[LAK on r2SCAN geometries] amorphous In2O3, O atom (bonded to 3 In at 2.02 to 2.12 Å) (the lower in coupling of 2 such), defect-free, quenched sample 6 (remark: such values missed their lab check; a learned potential made the glass): ¹⁷O quadrupolar coupling constant C_Q = 4.82 MHz
[LAK on r2SCAN geometries] a-In–Ga–Zn–O with cation ratio In:Ga:Zn = 2:3:1, O atom (bonded to 1 In and 2 Ga; to 2 In and 1 Ga without the defect; 3.29 Å from the defect) at an O vacancy holding two H (charge +2; as one H on metal and a hydroxyl; the missing O was bonded to 2 In and 2 Ga; nearest metals Ga at 1.9 Å, Ga at 2.4 Å, In at 2.5 Å, In at 3.0 Å and In at 3.4 Å) (remark: such values missed their lab check; a learned potential made the glass): ¹⁷O quadrupolar coupling constant C_Q = 4.39 MHz
[r²SCAN] a-In–Ga–Zn–O with cation ratio In:Ga:Zn = 1:2:1, O atom (bonded to 2 Ga and 2 Zn; 3.30 Å from the defect) at an O vacancy (charge 0; the missing O was bonded to 2 Ga and 1 Zn; nearest metals Zn at 1.6 Å, Ga at 1.7 Å, Ga at 2.3 Å, Ga at 2.8 Å and Zn at 3.7 Å) (remark: such values missed their lab check; a learned potential made the glass): ¹⁷O quadrupolar coupling constant C_Q = 3.42 MHz, quadrupolar asymmetry parameter η_Q = 0.58
[HSE06 on r2SCAN geometries] amorphous Ga2O3 (a-Ga2O3), O atom (bonded to 3 Ga; 2.40 Å from the defect) at an O vacancy (charge 0; the missing O was bonded to 4 Ga; nearest metals Ga at 1.2 Å, Ga at 1.7 Å, Ga at 2.2 Å, Ga at 2.5 Å and Ga at 3.5 Å) (remark: such values missed their lab check; a learned potential made the glass): ¹⁷O quadrupolar coupling constant C_Q = 6.97 MHz
[r²SCAN] a-In–Ga–Zn–O with cation ratio In:Ga:Zn = 3:1:2, O atom (bonded to 3 In and 1 Zn; 3.00 Å from the defect) at an O vacancy holding two H (charge +2; as one H on metal and a hydroxyl; the missing O was bonded to 4 In; nearest metals In at 2.1 Å, In at 2.3 Å, In at 2.3 Å, In at 2.6 Å and Ga at 3.5 Å) (remark: such values missed their lab check; a learned potential made the glass; the sign means little, as η is near 1): ¹⁷O quadrupolar coupling constant C_Q = 2.40 MHz, quadrupolar asymmetry parameter η_Q = 0.92
[LAK on r2SCAN geometries] amorphous gallium zinc oxide with an atomic Ga:Zn ratio of 1:1, O atom (bonded to 2 Ga and 2 Zn; 3.87 Å from the defect) at interstitial H (charge +1; as a hydroxyl; nearest metals Zn at 2.4 Å, Ga at 2.4 Å, Zn at 2.4 Å, Ga at 2.6 Å and Zn at 3.0 Å) (remark: such values missed their lab check; a learned potential made the glass): ¹⁷O quadrupolar coupling constant C_Q = -2.32 MHz
[LAK on r2SCAN geometries] amorphous gallium zinc oxide with an atomic Ga:Zn ratio of 2:1, O atom (bonded to 2 Ga and 1 Zn at 1.85 to 1.92 Å), pristine structure from quench run 8 (remark: such values missed their lab check; a learned potential made the glass): ¹⁷O quadrupolar coupling constant C_Q = 4.70 MHz
[HSE06 on r2SCAN geometries] amorphous indium gallium oxide with an atomic In:Ga ratio of 1:1, O atom (bonded to 1 In and 2 Ga; 3.98 Å from the defect) at interstitial H (charge +1; as a hydroxyl; nearest metals In at 2.4 Å, Ga at 2.4 Å, Ga at 2.5 Å, In at 2.6 Å and In at 3.8 Å) (remark: such values missed their lab check; a learned potential made the glass): ¹⁷O quadrupolar coupling constant C_Q = 5.42 MHz
[r²SCAN] amorphous indium zinc oxide with an atomic In:Zn ratio of 1:2, O atom (bonded to 2 In and 2 Zn; to 2 In and 3 Zn without the defect; 2.66 Å from the defect) at an O vacancy holding one H (charge +1; as H on metal; the missing O was bonded to 1 In and 3 Zn; nearest metals Zn at 1.7 Å, Zn at 2.0 Å, Zn at 2.3 Å, In at 2.8 Å and In at 3.1 Å) (remark: such values missed their lab check; a learned potential made the glass; includes a lasting rearrangement of the glass): ¹⁷O quadrupolar coupling constant C_Q = 2.92 MHz, quadrupolar asymmetry parameter η_Q = 0.50
[LAK on r2SCAN geometries] a-In–Ga–Zn–O with cation ratio In:Ga:Zn = 5:1:6, O atom (bonded to 3 In and 1 Zn; 2.61 Å from the defect) at an O vacancy with one H 2.5 Å away (charge -1; as H on metal; the missing O was bonded to 2 In and 2 Zn; the metals nearest to the vacant site are In at 1.6 Å, In at 1.9 Å, In at 2.5 Å, Zn at 2.5 Å and Zn at 2.8 Å) (remark: such values missed their lab check; a learned potential made the glass; it may ionize in a larger cell; metals trap two of the electrons, and in HSE06 such forms are almost never as stable as charge +1; includes a lasting rearrangement of the glass): ¹⁷O quadrupolar coupling constant C_Q = 2.63 MHz
[r2SCAN with semicore states] amorphous In-Ga-Zn oxide (In:Ga:Zn = 1:4:1), O atom (bonded to 1 In, 1 Ga and 2 Zn at 1.92 to 2.22 Å), defect-free, quenched sample 3 (remark: such values missed their lab check; a learned potential made the glass; the sign means little, as η is near 1): ¹⁷O quadrupolar coupling constant C_Q = 1.97 MHz
[r2SCAN with semicore states] amorphous indium gallium oxide with an atomic In:Ga ratio of 2:1, O atom (bonded to 3 In and 1 Ga at 2.10 to 2.29 Å), pristine structure from quench run 5 (remark: such values missed their lab check; a learned potential made the glass; the sign means little, as η is near 1): ¹⁷O quadrupolar coupling constant C_Q = -1.92 MHz
[r²SCAN] amorphous indium gallium oxide with an atomic In:Ga ratio of 1:5, O atom (bonded to 2 In and 1 Ga; 3.08 Å from the defect) at an O vacancy (charge +2; the missing O was bonded to 1 In and 2 Ga; nearest metals Ga at 1.9 Å, In at 2.2 Å, Ga at 2.3 Å, Ga at 3.2 Å and Ga at 3.3 Å) (remark: such values missed their lab check; a learned potential made the glass): ¹⁷O quadrupolar coupling constant C_Q = 4.71 MHz, quadrupolar asymmetry parameter η_Q = 0.72
[LAK on r2SCAN geometries] a-InGaZnO4 (cooling rate 3 K/ps), O atom (bonded to 2 Ga and 2 Zn; 3.95 Å from the defect) at an O vacancy holding one H (charge -1; as H on metal; the missing O was bonded to 1 In, 1 Ga and 1 Zn; nearest metals Ga at 1.6 Å, In at 1.9 Å, Zn at 1.9 Å, Ga at 3.2 Å and In at 3.5 Å) (remark: such values missed their lab check; a learned potential made the glass; metals trap two of the electrons, and in HSE06 such forms are almost never as stable as charge +1; includes a lasting rearrangement of the glass): ¹⁷O quadrupolar coupling constant C_Q = 1.54 MHz
[LAK on r2SCAN geometries] amorphous gallium zinc oxide with an atomic Ga:Zn ratio of 1:5, O atom (bonded to 4 Zn at 1.94 to 2.01 Å), pristine structure from quench run 6 (remark: such values missed their lab check; a learned potential made the glass): ¹⁷O quadrupolar coupling constant C_Q = -1.74 MHz
[LAK on r2SCAN geometries] a-In–Ga–Zn–O with cation ratio In:Ga:Zn = 1:1:4, O atom (bonded to 1 In and 3 Zn at 1.96 to 2.18 Å), pristine structure from quench run 5 (remark: such values missed their lab check; a learned potential made the glass): ¹⁷O quadrupolar coupling constant C_Q = -1.23 MHz